When Si substituting for Se in 2H-WSe₂ (P6₃/mmc) is calculated with hybrid DFT (HSE06), the ZPL energy for electron capture by the 0 charge state is 0.95 eV, the Franck–Condon shift for electron capture at charge 0 is 0.28 eV, the mean phonon energy E_ph for capture of an electron by the 0 charge state is 36 meV, the lower bound on the electron–phonon coupling strength (Huang–Rhys S) for electron capture at defect charge 0 is 7.9, the classical NMP barrier (e⁻ capture, initial charge state 0) is 0.40 eV and the free-to-bound emission peak (radiative electron capture, initial q = 0) is 0.67 eV.

When an interstitial Cu atom in m-ZrO₂ is calculated with DD-RSH-CAM (remark: a lower state may be missing; this method missed its lab check on levels), the zero-phonon line for hole capture in charge state +1 is 3.89 eV, the reorganisation energy λ for hole capture by a centre of charge +1 is 1.95 eV, the average phonon energy ⟨ħω⟩ for hole trapping at a defect of charge +1 is 47 meV, the classical activation barrier to radiationless hole capture at a centre of charge +1 is 0.48 eV, the photoluminescence peak energy for radiative recombination of a valence-band hole with the defect in charge state +1 is 1.94 eV and the FWHM at 300 K of the luminescence from hole capture by a centre of charge +1 is 0.84 eV.

We ran r2SCAN with HSE06 band edges on interstitial W in Pb2ZrTiO6 (R3m) (remark: a lower state may be missing) and found that its zero-phonon line for hole capture in charge state +4 is 1.99 eV, its reorganisation energy λ for hole capture by a centre of charge +4 is 1.09 eV, its average phonon energy ⟨ħω⟩ for hole trapping at a defect of charge +4 is 38 meV, its classical activation barrier to radiationless hole capture at a centre of charge +4 is 0.18 eV and its FWHM at 300 K of the luminescence from hole capture by a centre of charge +4 is 0.61 eV.

We ran r2SCAN+rVV10 with HSE06 band edges on an interstitial W atom in 2H-MoS₂ (remark: a lower state may be missing) and found that its ZPL energy for electron capture by the +2 charge state is 0.80 eV, its Franck–Condon shift for electron capture at charge +2 is 0.04 eV and its FWHM at 300 K of the luminescence from electron capture by a centre of charge +2 is 0.11 eV.

We ran hybrid DFT (HSE06) on an interstitial Al atom in C (Fd3̄m) (remark: a lower state may be missing; not converged with the cell's size; this method missed its lab check on levels) and found that its ZPL energy for electron capture by the 0 charge state is 2.90 eV, its Franck–Condon shift for electron capture at charge 0 is 0.37 eV, its mean phonon energy E_ph for capture of an electron by the 0 charge state is 90 meV, its lower bound on the electron–phonon coupling strength (Huang–Rhys S) for electron capture at defect charge 0 is 4.1, its classical NMP barrier (e⁻ capture, initial charge state 0) is 4.39 eV and its free-to-bound emission peak (radiative electron capture, initial q = 0) is 2.53 eV.

We ran r2SCAN with HSE06 band edges on an interstitial Ru atom in zinc blende CdS (F4̄3m) (remark: a lower state may be missing) and found that its ZPL energy for electron capture by the +2 charge state is 1.11 eV, its Franck–Condon shift for electron capture at charge +2 is 0.36 eV, its mean phonon energy E_ph for capture of an electron by the +2 charge state is 25 meV, its lower bound on the electron–phonon coupling strength (Huang–Rhys S) for electron capture at defect charge +2 is 14.5, its classical NMP barrier (e⁻ capture, initial charge state +2) is 0.38 eV and its FWHM at 300 K of the luminescence from electron capture by a centre of charge +2 is 0.34 eV.

We ran hybrid DFT (HSE06) on K substituting for Si in Si₂ON₂ (Cmc2₁) and found that its zero-phonon line for hole capture in charge state -3 is 3.54 eV, its reorganisation energy λ for hole capture by a centre of charge -3 is 0.89 eV, its average phonon energy ⟨ħω⟩ for hole trapping at a defect of charge -3 is 86 meV, its lower bound on the Huang–Rhys factor S for hole capture in charge state -3 is 10.4, its classical activation barrier to radiationless hole capture at a centre of charge -3 is 1.97 eV and its photoluminescence peak energy for radiative recombination of a valence-band hole with the defect in charge state -3 is 2.65 eV.

When Y substituting for Al in α-Al₂O₃ (R3̄c) is calculated with r2SCAN with HSE06 band edges + a polaron self-interaction correction, the ZPL energy for electron capture by the +1 charge state is 6.91 eV, the Franck–Condon shift for electron capture at charge +1 is 1.57 eV, the mean phonon energy E_ph for capture of an electron by the +1 charge state is 83 meV, the lower bound on the electron–phonon coupling strength (Huang–Rhys S) for electron capture at defect charge +1 is 19.0, the classical NMP barrier (e⁻ capture, initial charge state +1) is 4.52 eV and the FWHM at 300 K of the luminescence from electron capture by a centre of charge +1 is 0.89 eV.

When an interstitial Ti atom in HfZrO₄ (Cmmm) is calculated with r2SCAN with HSE06 band edges (remark: a lower state may be missing; an unsure finite-size correction), the zero-phonon line for hole capture in charge state +3 is 2.88 eV, the reorganisation energy λ for hole capture by a centre of charge +3 is 1.01 eV, the average phonon energy ⟨ħω⟩ for hole trapping at a defect of charge +3 is 69 meV, the lower bound on the Huang–Rhys factor S for hole capture in charge state +3 is 14.6, the classical activation barrier to radiationless hole capture at a centre of charge +3 is 0.87 eV and the FWHM at 300 K of the luminescence from hole capture by a centre of charge +3 is 0.67 eV.

We ran hybrid DFT (HSE06) on Co substituting for Ti in cubic SrTiO₃ (Pm3̄m) (remark: this method missed its lab check on levels) and found that its ZPL energy for electron capture by the -1 charge state is 1.72 eV, its Franck–Condon shift for electron capture at charge -1 is 0.99 eV, its mean phonon energy E_ph for capture of an electron by the -1 charge state is 79 meV, its classical NMP barrier (e⁻ capture, initial charge state -1) is 0.13 eV, its free-to-bound emission peak (radiative electron capture, initial q = -1) is 0.73 eV and its FWHM at 300 K of the luminescence from electron capture by a centre of charge -1 is 0.69 eV.

We ran r2SCAN with HSE06 band edges on Mg substituting for Ge in zinc blende GeSi (F4̄3m) (remark: a charge may not be stable) and found that its ZPL energy for electron capture by the 0 charge state is 0.67 eV, its Franck–Condon shift for electron capture at charge 0 is 0.09 eV, its mean phonon energy E_ph for capture of an electron by the 0 charge state is 37 meV, its lower bound on the electron–phonon coupling strength (Huang–Rhys S) for electron capture at defect charge 0 is 2.5, its classical NMP barrier (e⁻ capture, initial charge state 0) is 0.87 eV and its FWHM at 300 K of the luminescence from electron capture by a centre of charge 0 is 0.18 eV.

We ran r2SCAN with HSE06 band edges on an interstitial O atom in InAl₇N₈ (Cm) (ordered alloy) (remark: a lower state may be missing) and found that its ZPL energy for electron capture by the +1 charge state is 3.17 eV, its Franck–Condon shift for electron capture at charge +1 is 0.90 eV, its mean phonon energy E_ph for capture of an electron by the +1 charge state is 99 meV, its classical NMP barrier (e⁻ capture, initial charge state +1) is 1.43 eV and its FWHM at 300 K of the luminescence from electron capture by a centre of charge +1 is 0.72 eV.

When Pb substituting for Si in alpha-Si₃N₄ (6c Wyckoff site, 4 N neighbors, mean distance 1.74 Å) is calculated with r2SCAN with HSE06 band edges, the ZPL energy for electron capture by the -1 charge state is 3.32 eV, the Franck–Condon shift for electron capture at charge -1 is 0.98 eV, the mean phonon energy E_ph for capture of an electron by the -1 charge state is 89 meV, the lower bound on the electron–phonon coupling strength (Huang–Rhys S) for electron capture at defect charge -1 is 11.1, the classical NMP barrier (e⁻ capture, initial charge state -1) is 1.39 eV and the FWHM at 300 K of the luminescence from electron capture by a centre of charge -1 is 0.72 eV.

When Si substituting for Zn in ZnSe is calculated with r2SCAN with HSE06 band edges (remark: a charge may not be stable), the zero-phonon line for hole capture in charge state +1 is 1.68 eV, the reorganisation energy λ for hole capture by a centre of charge +1 is 0.66 eV, the average phonon energy ⟨ħω⟩ for hole trapping at a defect of charge +1 is 22 meV, the lower bound on the Huang–Rhys factor S for hole capture in charge state +1 is 29.8, the classical activation barrier to radiationless hole capture at a centre of charge +1 is 0.40 eV and the FWHM at 300 K of the luminescence from hole capture by a centre of charge +1 is 0.45 eV.

We ran r2SCAN with HSE06 band edges on interstitial Mn in monoclinic HfO2 (P21/c) (remark: a lower state may be missing; an unsure finite-size correction) and found that its ZPL energy for electron capture by the +3 charge state is 3.51 eV, its Franck–Condon shift for electron capture at charge +3 is 1.05 eV, its mean phonon energy E_ph for capture of an electron by the +3 charge state is 58 meV, its lower bound on the electron–phonon coupling strength (Huang–Rhys S) for electron capture at defect charge +3 is 18.1, its classical NMP barrier (e⁻ capture, initial charge state +3) is 1.44 eV and its FWHM at 300 K of the luminescence from electron capture by a centre of charge +3 is 0.65 eV.

When Be substituting for Ga in ZnInGaO₄ (R3m) is calculated with r2SCAN with HSE06 band edges + a polaron self-interaction correction (remark: this method missed its lab check on levels), the ZPL energy for electron capture by the 0 charge state is 1.53 eV, the Franck–Condon shift for electron capture at charge 0 is 0.88 eV, the mean phonon energy E_ph for capture of an electron by the 0 charge state is 50 meV, the lower bound on the electron–phonon coupling strength (Huang–Rhys S) for electron capture at defect charge 0 is 17.6, the classical NMP barrier (e⁻ capture, initial charge state 0) is 0.12 eV and the FWHM at 300 K of the luminescence from electron capture by a centre of charge 0 is 0.57 eV.

When C on B's site in Al7BN8 (Cm) (an ordered alloy) is calculated with DD-RSH-CAM (remark: this method missed its lab check on levels), the zero-phonon line for hole capture in charge state 0 is 3.74 eV, the reorganisation energy λ for hole capture by a centre of charge 0 is 1.01 eV, the average phonon energy ⟨ħω⟩ for hole trapping at a defect of charge 0 is 95 meV, the lower bound on the Huang–Rhys factor S for hole capture in charge state 0 is 10.6, the classical activation barrier to radiationless hole capture at a centre of charge 0 is 1.85 eV and the photoluminescence peak energy for radiative recombination of a valence-band hole with the defect in charge state 0 is 2.73 eV.

We ran r2SCAN+rVV10 with HSE06 band edges on an interstitial W atom in gamma-InSe (remark: a lower state may be missing; an unsure finite-size correction) and found that its zero-phonon line for hole capture in charge state +2 is 0.64 eV.

When Ge substituting for Te in 2H-MoTe₂ (P6₃/mmc) is calculated with r2SCAN+rVV10 with HSE06 band edges (remark: a lower state may be missing), the zero-phonon line for hole capture in charge state -1 is 0.88 eV, the reorganisation energy λ for hole capture by a centre of charge -1 is 0.30 eV, the average phonon energy ⟨ħω⟩ for hole trapping at a defect of charge -1 is 16 meV, the lower bound on the Huang–Rhys factor S for hole capture in charge state -1 is 18.9, the classical activation barrier to radiationless hole capture at a centre of charge -1 is 0.29 eV and the FWHM at 300 K of the luminescence from hole capture by a centre of charge -1 is 0.30 eV.

We ran r2SCAN with HSE06 band edges on an interstitial N atom in CaF₂ (Fm3̄m) (remark: a lower state may be missing) and found that its zero-phonon line for hole capture in charge state -1 is 4.78 eV, its reorganisation energy λ for hole capture by a centre of charge -1 is 1.52 eV and its FWHM at 300 K of the luminescence from hole capture by a centre of charge -1 is 0.75 eV.

When Ge substituting for Se in 2H-MoSe₂ (P6₃/mmc) is calculated with DD-RSH-CAM, the ZPL energy for electron capture by the 0 charge state is 0.87 eV, the Franck–Condon shift for electron capture at charge 0 is 0.12 eV, the mean phonon energy E_ph for capture of an electron by the 0 charge state is 26 meV, the lower bound on the electron–phonon coupling strength (Huang–Rhys S) for electron capture at defect charge 0 is 4.7, the classical NMP barrier (e⁻ capture, initial charge state 0) is 1.17 eV and the free-to-bound emission peak (radiative electron capture, initial q = 0) is 0.75 eV.

When C substituting for Li in ferroelectric LiTaO₃ (R3c) is calculated with r2SCAN with HSE06 band edges, the zero-phonon line for hole capture in charge state +1 is 3.74 eV, the reorganisation energy λ for hole capture by a centre of charge +1 is 3.12 eV, the average phonon energy ⟨ħω⟩ for hole trapping at a defect of charge +1 is 20 meV, the lower bound on the Huang–Rhys factor S for hole capture in charge state +1 is 152.8 and the classical activation barrier to radiationless hole capture at a centre of charge +1 is 0.03 eV.

We ran r2SCAN with HSE06 band edges on Pb on Ga's site in β-Ga2O3 (C2/m) (on the 4i site with 6 O neighbours at a mean 2.00 Å) (remark: a charge may not be stable; this method missed its lab check on levels) and found that its zero-phonon line for hole capture in charge state 0 is 3.32 eV, its reorganisation energy λ for hole capture by a centre of charge 0 is 1.18 eV, its average phonon energy ⟨ħω⟩ for hole trapping at a defect of charge 0 is 61 meV, its lower bound on the Huang–Rhys factor S for hole capture in charge state 0 is 19.3, its classical activation barrier to radiationless hole capture at a centre of charge 0 is 0.97 eV and its FWHM at 300 K of the luminescence from hole capture by a centre of charge 0 is 0.70 eV.

When an interstitial Zn atom in ferroelectric LiNbO₃ is calculated with DD-RSH-CAM (remark: a lower state may be missing; the guest may have taken a host atom's site; this method missed its lab check on levels), the zero-phonon line for hole capture in charge state +1 is 5.25 eV, the reorganisation energy λ for hole capture by a centre of charge +1 is 1.02 eV, the average phonon energy ⟨ħω⟩ for hole trapping at a defect of charge +1 is 87 meV, the lower bound on the Huang–Rhys factor S for hole capture in charge state +1 is 11.7, the classical activation barrier to radiationless hole capture at a centre of charge +1 is 4.36 eV and the photoluminescence peak energy for radiative recombination of a valence-band hole with the defect in charge state +1 is 4.22 eV.